DFT results

## ordered Hf$_{0.5}$Ti$_{0.5}$GeSi in #22
DFT-PBE results
V/N: 16.2 Å3/atom